Within r²SCAN, Ta₂WRu (Fm3̄m) is found to have a centre of the filled Ru d states of -3.39 eV.

Al₃B₅C (P6̄2m) was studied in GGA-PBE, where its density equals 3.11 g/cm³, its energy above competing phases equals 198 meV/atom, its cohesive energy equals 5.37 eV/atom and its states at Fermi level equals 0.18 per eV per atom.